Formula; Space group; Case; Functional; Formation energy with Fermi level at valence band top (charge +1) [eV]; Formation energy with Fermi level at valence band top (charge 0) [eV]; Formation energy with Fermi level at valence band top (charge -1) [eV]
ordered ZnSe0.875S0.125; No. 216; N_Se defect, under growth conditions most conducive to the defect, on the 4a site at (0, 0, 0); r²SCAN with HSE06 band edges; 3.32; 2.71; 2.83